First-principles data

With DD-PBE0 on HSE06 geometries, we obtain for an Au-on-Mg substitution (Au$_{Mg}$) in MgO (magnesium oxide) (charge +2, spin 1/2, about D4h symmetry, nucleus: Mg with 6 O at 2.04 to 2.11 Å, 4.29 Å from the atom with the most spin, mean of 2 alike) (remark: the isotropic part lacks core polarization) an isotropic ²⁵Mg hyperfine coupling a of -2.55 MHz and an axial ²⁵Mg hyperfine coupling b (A∥ = a + 2b) of -0.68 MHz.